Simulation summary

process Al(Me-amd)(C₂H₅)₂_ad → Al(Me-amd)(C₂H₅)_ad + C₂H₅_ad on the Al/Sc-terminated Al₃Sc(111) slab, Me-amd: N,N'-dimethylacetamidinate
functional: rev-vdW-DF2
remark: this method missed its lab check
activation energy (Ea) relative to the adsorbed reactant state: 0.55 eV
transition-state energy relative to the gas-phase reactant: -0.89 eV

loss of one H atom from adsorbed AlHBr to the surface, forming AlBr* and H*, on Al-terminated Al₃Ti(110)
functional: optB88-vdW//rev-vdW-DF2
remark: the same calculation in rev-vdW-DF2 missed its lab check
activation energy (Ea) relative to the adsorbed reactant state: 0.37 eV